DFT-PBE run on ZrAl2Si (I4/mmm) finished: cell volume per atom = 16.9 Å^3/atom